First-principles data

## GeTiO3 (space group Pm-3m)
WC results
lowest optical phonon at the zone centre (negative if imaginary): -242.7 cm⁻¹